F2 adsorbate on a substrate-free MoS2 monolayer, coverage 0.72 per nm², intact by HSE06-D3//r2SCAN+rVV10 (remark: not checked against measurements; at best metastable, as a reacted form is lower in r2SCAN+rVV10) → E_ads (negative for stable adsorption) -0.07 eV
CF3COOH adsorbed on Si(100)-(2×1), with one OH and one H on each dimer, and every OH on the same side of the row, coverage 0.85 per nm², intact by r2SCAN+rVV10 (remark: not checked against measurements; at best metastable, as a reacted form is lower in r2SCAN+rVV10) → E_ads (negative for stable adsorption) -0.83 eV
SiMe3(OEt) adsorbed on TiN(111), with a full layer of O in the places of the next N, coverage 1.08 per nm², intact by vdW-DF2 (remark: not checked against measurements; an idealized termination; a bond of the surface opens) → E_ads (negative for stable adsorption) -1.48 eV
Mo(NMe2)4 adsorbed on bare RuO2(110), coverage 0.85 per nm², intact by rev-vdW-DF2 (remark: the same calculation in r2SCAN+rVV10 missed its lab check; at best metastable, as a reacted form is lower in r2SCAN+rVV10) → E_ads (negative for stable adsorption) -4.24 eV
SnF4 on hydroxylated α-Al2O3(0001) with 15.3 bridging OH per nm², coverage 0.73 per nm², intact by RPBE-D3//r2SCAN+rVV10 (remark: not checked against measurements; at best metastable, as a reacted form is lower in r2SCAN+rVV10; a bond of the surface opens) → E_ads (negative for stable adsorption) -1.67 eV
HfCp2Me2 adsorbed on α-cristobalite SiO2(101) with 4.9 single silanols per nm², coverage 0.61 per nm², intact by RPBE-D3//r2SCAN+rVV10 (remark: the same calculation in r2SCAN+rVV10 missed its lab check) → E_ads (negative for stable adsorption) -0.75 eV
OH adsorbed on a free sheet of graphene, coverage 0.77 per nm², intact by rev-vdW-DF2//r2SCAN+rVV10 (remark: not checked against measurements) → E_ads (negative for stable adsorption) -0.86 eV
O2 adsorbed on Ru(10-11) by rev-vdW-DF2 (remark: this method missed its lab check; some starts fell apart, so it may be short-lived) → adsorption energy (negative values indicate binding) -2.42 eV, E_form using H2O gas and H2 gas as references 2.43 eV
Sn(NMe2)4 adsorbed on Ge(100)-(2×1), with one Cl on each dimer atom, coverage 0.78 per nm², intact by r2SCAN+rVV10 (remark: not checked against measurements; the gap nearly closes, so it's sensitive to the cell and method; at best metastable, as a reacted form is lower in r2SCAN+rVV10) → E_ads (negative for stable adsorption) -0.62 eV
C2H6/CoSi(100) with mixed Co/Si termination by optB88-vdW//rev-vdW-DF2 (remark: the same calculation in rev-vdW-DF2 missed its lab check) → adsorption energy (negative values indicate binding) -0.40 eV, E_form using CH4 gas and H2 gas as references 0.31 eV
EtOH adsorbed on Ir(111), with a quarter layer of O in fcc hollows (2×2), coverage 0.98 per nm², intact by r2SCAN+rVV10 (remark: not checked against measurements) → E_ads (negative for stable adsorption) -1.15 eV
Al(OiPr)3 adsorbed on bare Cu(111), coverage 0.67 per nm², intact by rev-vdW-DF2 (remark: the same calculation in r2SCAN+rVV10 missed its lab check; counts from the monomer, though the vapour can be largely dimers) → E_ads (negative for stable adsorption) -1.76 eV